{"formula": "thermally activated ALD of PtSi using PtF6/SiHCl3/H2 cycles on PtSi(011) terminated by silicon (cell edges b < a < c)", "case": "doses: 10 Pa for 2 s then 100 Pa for 10 s then 100 Pa for 10 s, with 5 s purges", "xc": "a mean-field microkinetic model on r2SCAN+rVV10//rev-vdW-DF2 (worse than guessing on published processes)", "remark": "this model missed its lab check; saturation is unsure, as dense layers rebuild the surface; no growth of PtSi; that may be false, as this functional puts deposition too far uphill; a gap in growth may be false, as a full layer can jam in the model", "net Pt GPC at 300 °C [atoms/nm²]": 0.00, "net Si GPC at 300 °C [atoms/nm²]": 0.00}
{"formula": "Al(CH3CH(CH2)CH3)Cl on the Al-terminated Al3Ti(110) surface", "xc": "rev-vdW-DF2", "remark": "this method missed its lab check", "E_form using solid Al and CH4, HCl and H2 gases as references [eV]": 0.10}